Simulation summary

Task: estimate the BSE on r2SCAN result for Cs2Hf(O2)F4 in C2.
Answer: O K-edge linear dichroism 17.24 Mb and energy of the first O K-edge peak below the conduction band minimum (BSE) 6.0 eV

Task: estimate the BSE on r2SCAN result for OF6C in Cmm2.
Answer: O K-edge linear dichroism 24.48 Mb and energy of the first O K-edge peak below the conduction band minimum (BSE) 10.1 eV

Q: What does BSE on r2SCAN give for CuNOF4 in P-1?
A: The O K-edge linear dichroism is 14.18 Mb and the energy of the first O K-edge peak below the conduction band minimum (BSE) is 4.3 eV.

Q: What does BSE on r2SCAN give for oxygen difluoride in Aea2?
A: The O K-edge linear dichroism is 18.17 Mb and the energy of the first O K-edge peak below the conduction band minimum (BSE) is 8.6 eV.

Task: estimate the BSE on r2SCAN result for K6O2Se in P-31m.
Answer: O K-edge linear dichroism 0.55 Mb and energy of the first O K-edge peak below the conduction band minimum (BSE) -0.1 eV

Q: What does BSE on r2SCAN give for WOF6 in Cm?
A: The O K-edge linear dichroism is 11.76 Mb and the energy of the first O K-edge peak below the conduction band minimum (BSE) is 5.1 eV.

Task: estimate the BSE on r2SCAN result for BaMgO4 in P4/mmm.
Answer: O K-edge linear dichroism 15.47 Mb and energy of the first O K-edge peak below the conduction band minimum (BSE) 3.2 eV

Task: estimate the BSE on r2SCAN result for CaO2F16P2 in P-1.
Answer: O K-edge linear dichroism 24.02 Mb and energy of the first O K-edge peak below the conduction band minimum (BSE) 9.1 eV